DFT results

When Ru substituting for Sb (Ru_Sb) in rhombohedral antimony telluride (R-3m) is calculated with r2SCAN+rVV10, the distance from the Ru atom to its nearest neighbour, Te (charge -1) is 2.69 Å and the displacement of the Ru atom from the lattice site (charge -1) is 0.27 Å.
When the Ru interstitial (Ru_i) in trigonal tellurium (P3121) is calculated with DD-RSH-CAM, the distance from the Ru atom to its nearest neighbour, Te (charge +2) is 2.54 Å, the distance from the Ru atom to its nearest neighbour, Te (charge +1) is 2.54 Å, the distance from the Ru atom to its nearest neighbour, Te (charge 0) is 2.59 Å and the distance from the Ru atom to its nearest neighbour, Te (charge -1) is 2.51 Å.
We ran HSE06 on Ru substituting for As (Ru_As) in alpha-arsenic telluride (C2/m) (4i lattice site, nearest-neighbour shell of 6 Te atoms, mean separation 2.87 Å) and found that its distance from the Ru atom to its nearest neighbour, Te (charge 0) is 2.62 Å, its displacement of the Ru atom from the lattice site (charge 0) is 0.16 Å, its distance from the Ru atom to its nearest neighbour, Te (charge -1) is 2.61 Å and its displacement of the Ru atom from the lattice site (charge -1) is 0.15 Å.